Simulation summary

We ran r2SCAN+SOC on triclinic ordered CuIn0.5Al0.5SSe (P1, #1) (remark: doubtful: it includes the strain energy of another functional's geometry) and found that its formation energy is -0.7 eV per atom. When monoclinic AsSCl (P2_1/m, #11) is calculated with r2SCAN+D4, the formation energy is -0.4 eV per atom.